{"formula": "ZnMoO4", "sg": "P-43m", "xc": "r2SCAN+D4", "formation energy from the elements [eV/atom]": -1.95, "measured": "ZnMoO4 (P-1): formation enthalpy = -1139.7 kJ/mol"}
{"formula": "monoclinic Cs3CoS3", "sg": "C2/m", "xc": "r2SCAN", "formation energy from the elements [eV/atom]": -1.07}
{"formula": "NaTiO(AsO4)", "sg": "P21/c", "xc": "r2SCAN", "formation energy from the elements [eV/atom]": -2.32}
{"formula": "Gd3TlN", "sg": "Pm-3m", "xc": "r2SCAN", "formation energy from the elements [eV/atom]": -1.01}